Simulation summary

monoclinic NaWO₃(OH)·H₂O in #4 by r2SCAN+rVV10 → density 4.78 g/cm³, cohesive energy 4.83 eV/atom
vacancy-ordered double perovskite Cs₂I₆Zr by r2SCAN+rVV10 → density 4.76 g/cm³, energy above competing phases -83 meV/atom, cohesive energy 3.28 eV/atom
tetragonal LiO₄Re in #88 by r2SCAN → density 5.64 g/cm³, cohesive energy 5.34 eV/atom; vs experimental value: LiO4Re (P-1): density 4.81 g/cm³
orthorhombic CdNa₂O₂ in #60 by r2SCAN → density 4.34 g/cm³, energy above competing phases 8 meV/atom, cohesive energy 3.12 eV/atom
trigonal As₂BeHf in #156 by r2SCAN → density 7.40 g/cm³, energy above competing phases 48 meV/atom, cohesive energy 4.60 eV/atom, states at Fermi level 0.14 per eV per atom
orthorhombic AcGa₂LaO₆ in #44 by r2SCAN → density 8.27 g/cm³, cohesive energy 5.98 eV/atom
orthorhombic K₂PdSe₂ in #71 by r2SCAN+rVV10 → density 4.30 g/cm³, energy above competing phases -63 meV/atom, cohesive energy 3.39 eV/atom
LiAlTe2 in Pmc21 by r2SCAN+D4 → density 4.05 g/cm³
tetragonal Cu₂Pd₅Pr in #139 by PBEsol → density 10.76 g/cm³, states at Fermi level 0.31 per eV per atom
MgHfH4 in P4/mmm by rev-vdW-DF2 → density 6.67 g/cm³, energy above competing phases 39 meV/atom, states at Fermi level 0.18 per eV per atom
NaLi3H4 in P4/mmm by r2SCAN → density 1.01 g/cm³, energy above competing phases 45 meV/atom
tetragonal BaBiNiSn₂ in #107 by r2SCAN → density 7.93 g/cm³, cohesive energy 3.56 eV/atom, states at Fermi level 0.229 per eV per atom
cubic O₄Pd₃Tl in #225 by r2SCAN+rVV10 → density 8.86 g/cm³, energy above competing phases -98 meV/atom, cohesive energy 4.14 eV/atom; vs experimental value: density 8.83 g/cm³ (cubic, calculated from lattice constant, X-ray density)
monoclinic B₃N₃O₄Si₂ in #8, no spin by r2SCAN → density 2.18 g/cm³, cohesive energy 6.63 eV/atom
triclinic Pb₆S₇Tl in #2 by r2SCAN → density 7.47 g/cm³, energy above competing phases 13 meV/atom, cohesive energy 3.44 eV/atom
tetragonal Pd₄Pt₄W in #139 by r2SCAN → density 16.99 g/cm³, energy above competing phases -2 meV/atom, cohesive energy 5.41 eV/atom, states at Fermi level 0.94 per eV per atom
cubic GeLiMgPt in #216 by r2SCAN → density 8.35 g/cm³, energy above competing phases -9 meV/atom, cohesive energy 3.86 eV/atom, states at Fermi level 0.28 per eV per atom
orthorhombic Hf₂N₃Na in #71 by PBEsol → density 9.93 g/cm³
rhombohedral Li₂PPt in #160 by r2SCAN → density 6.79 g/cm³, energy above competing phases -30 meV/atom, cohesive energy 3.87 eV/atom, states at Fermi level 0.27 per eV per atom
V3PN in Cmcm by r2SCAN → density 5.99 g/cm³, energy above competing phases 17 meV/atom, cohesive energy 5.49 eV/atom, states at Fermi level 0.63 per eV per atom
tetragonal Hg₂LiNa in #123 by r2SCAN → density 8.39 g/cm³, cohesive energy 1.21 eV/atom, states at Fermi level 0.34 per eV per atom
orthorhombic BiGeLa in #63 by PBE → density 8.06 g/cm³, energy above competing phases -13 meV/atom, cohesive energy 4.22 eV/atom, states at Fermi level 0.34 per eV per atom
hexagonal BaMo₃N₆ in #182 by r2SCAN → density 5.70 g/cm³, cohesive energy 5.14 eV/atom, states at Fermi level 0.81 per eV per atom
orthorhombic K₂Se₃ in #36 by r2SCAN+rVV10 → density 3.51 g/cm³, energy above competing phases -43 meV/atom, cohesive energy 2.95 eV/atom; vs experimental value: density 3.31 g/cm³ (directly measured, not X-ray density)